{"formula": "InGa4NAs4", "sg": "R3m", "case": "(11-20) surface, 7.8 Å film", "xc": "r2SCAN+D3(BJ)", "ionisation energy [eV]": 5.3}
{"formula": "Br1 Cl1 P2 Sr4", "sg": "P2/m", "xc": "DFT-HSE06", "calculated widest band gap in the vicinity of the Fermi level [eV]": 2.243, "calculated electronic gap between occupied and empty levels [eV]": 2.243}
{"formula": "GaB3N3P", "sg": "P3m1", "xc": "WC", "electron effective mass [m₀]": 0.48}
{"formula": "TiTaMo2", "sg": "Cmcm", "case": "(001) surface, 9.0 Å film", "xc": "DFT-r2SCAN", "calculated energy gap [eV]": 0.0}
{"formula": "Ir3 Sn4", "sg": "R-3m", "xc": "DFT-r2SCAN", "atomic volume [Å3/atom]": 20}
{"formula": "Ag1 Ba1 F1 Se1(1 0 0)", "sg": "P4/nmm", "case": "6.5 Å slab", "xc": "DFT-r2SCAN", "surface energy σ [J/m²]": 0.7}
{"formula": "L12 Pd3Cu", "xc": "MEAM (force field)", "remark": "without LO-TO splitting", "ω_max(Γ) [cm^-1]": 210}
{"formula": "Hf1 Pt1 Sr1(1 0 0)", "sg": "P4/nmm", "case": "7.0 Å slab", "xc": "DFT-HSE06", "remark": "doubtful: it includes the strain energy of another functional's geometry", "surface energy σ [J/m²]": 1.1}
{"formula": "K2Pd2CoS4", "sg": "Fmmm", "case": "(110) surface, 7.9 Å film", "xc": "DFT-r2SCAN", "surface energy σ [J/m²]": 0.8}
{"formula": "Ba1 In6 Pt4", "sg": "I-42m", "xc": "mBEEF", "remark": "doubtful: it includes the strain energy of another functional's geometry", "enthalpy of formation [eV atom⁻¹]": -0.7}
{"formula": "Al1 C1 Ti2", "sg": "R3m", "case": "neutral Al-on-Ti antisite (site 1 of 2), supercell of 64 atoms", "xc": "DFT-r2SCAN", "average outward movement of the atoms coordinating the defect site [Å]": 0.018, "largest host-atom relaxation distance [Å]": 0.030}
{"formula": "Fe9 Pd2 Pt1(0001)", "sg": "P-3m1", "case": "6.4 Å slab", "xc": "PBEsol+SOC", "surface energy σ [J/m²]": 2.2}
{"formula": "Fe4 Ni1 Pt1(1 1 0)", "sg": "Pmmm", "case": "8.3 Å slab", "xc": "DFT-HSE06", "calculated energy gap [eV]": 0.0}
{"formula": "full-Heusler ScPd2Sn(1 1 0)", "case": "4.6 Å slab", "xc": "DFT-r2SCAN", "surface energy σ [J/m²]": 1.2}
{"formula": "Al1 Ca3 Mg2", "case": "slab cut parallel to the (110) plane, about 11 Å thick, with strontium in place of the outermost calcium", "xc": "DFT-PBEsol", "WF [eV]": 2.7}
{"formula": "Ca1 In6 Sc1", "sg": "P4/mmm", "case": "neutral Ca self-interstitial, relative to the pure elements, supercell of 32 atoms", "xc": "DFT-PBEsol", "energy of formation [eV]": 2.2}